## SnB2Se4 (space group I422)
DFT-PBEsol results
volume: 21 Å^3/atom

## TaZrB₄ (space group Immm, no. 71)
DFT-PBEsol results
resistivity ρ at 300 K: 6 micro-ohm cm

## MoP (space group Cmcm, no. 63)
DFT (LDA) results
electronic DOS in a window of about ±0.2 eV centered on the Fermi energy: 0.596 states/eV per atom
Fermi-surface average of v_F: 5.002 10⁵ m/s

## ordered Si₀.₅Sn₀.₅ (space group I2₁2₁2₁, no. 24)
DFT-PBEsol results
mass per unit volume: 4.577 g/cm³
avg. NN distance r_NN: 2.497 angstrom
a: 5.967 angstrom
unit-cell edge length b: 5.977 angstrom
lattice parameter c: 11.95 angstrom
average of the 2 shortest interatomic distances from the Sn site: 2.605 angstrom

## Nb₂CN (space group Pmma, no. 51)
PET-OMat-S (machine-learned potential) results
volume: 11 Å^3/atom

## Ti₄BN₃ (space group Pm3̄m, no. 221)
optB88-vdW results
electronic DOS in a window of about ±0.2 eV centered on the Fermi energy: 0.372 states/eV per atom

## GaAl3As3Sb (space group R3m)
DFT-PBEsol results
average electron effective mass: 0.10 m_e

## HfMo₃S₇Te (space group P3m1, no. 156)
HSE06+D3(BJ) results
elastic constant C33: 83.01 GPa
elastic constant C44: 19.61 GPa
polycrystalline Poisson's ratio ν (Hill average): 0.250